Computed values

According to RPBE, neutral Ru on the Ge site (Ru<sub>Ge</sub>) in Ru<sub>4</sub>GeSi<sub>3</sub> (space group R3) (32-atom supercell) has a total magnetic moment per cell of 0.000 Bohr magnetons and a maximum site-projected spin moment of 0.000 Bohr magnetons.

According to optB86b-vdW, a neutral Al vacancy (V<sub>Al</sub>) (site 2 of 3) in scandium aluminum oxide (ScAl<sub>3</sub>O<sub>6</sub>) (space group R3) (40-atom supercell) has a total magnetic moment per cell of 3 Bohr magnetons and a maximum site-projected spin moment of 0.293 Bohr magnetons.

According to rev-vdW-DF2, Ta replacing W (Ta<sub>W</sub>) (next to 3 Se and 3 Te) in W<sub>2</sub>SeTe<sub>3</sub> (space group P3m1) (x_Ta = 25%) (remark: doubtful: the moment doesn't fit the electron count, so bands are partly filled on this k-mesh) has a total magnetic moment per cell of 0.562 Bohr magnetons and a maximum site-projected spin moment of 0.296 Bohr magnetons.

According to GGA-PBE, a neutral N vacancy (V<sub>N</sub>) (next to 3 Ge) in Ge<sub>3</sub>Si<sub>3</sub>N<sub>8</sub> (space group R3) (28-atom supercell) has a total magnetic moment per cell of 0.969 Bohr magnetons and a maximum site-projected spin moment of 0.077 Bohr magnetons.